Calculated properties

r2SCAN predicts that PbZn in Pm-3m has a lattice constant a of 3.611 Å.